Simulation summary

| formula | case | theory | remark | Zn 2p binding energy relative to the average for zinc in the defect-free film [eV] |
|---|---|---|---|---|
| amorphous In-Ga-Zn-O (In:Ga:Zn = 1:3:6) | Zn atom (neighbours O at 1.90, 2.17 and 2.17 Å; H at 1.57 Å; nearest metal Zn at 2.82 Å; 1.57 Å from the defect) at interstitial H (charge -1; as H on metal; nearest metals Zn at 1.6 Å, Zn at 1.8 Å, Ga at 2.5 Å, Zn at 3.1 Å and In at 3.2 Å) | r2SCAN ΔSCF | not checked against measurements; a learned potential made the glass; usually not the lowest form at this charge; without the cell's charged background, about 0.2 eV higher per unit of positive charge | 0.26 |
| indium zinc oxide (amorphous, 1 In per 2 Zn) | Zn atom (neighbours O at 1.89, 1.96 and 2.02 Å; H at 1.68 Å; nearest metal Zn at 2.73 Å; 1.68 Å from the defect) at an O vacancy holding one H (charge +1; as H on metal; the missing O was bonded to 1 In and 3 Zn; nearest metals Zn at 1.7 Å, In at 1.9 Å, Zn at 2.2 Å, Zn at 2.7 Å and In at 3.3 Å) | LAK ΔSCF on r2SCAN geometries | not checked against measurements; a learned potential made the glass; without the cell's charged background, about 0.2 eV higher per unit of positive charge | 0.61 |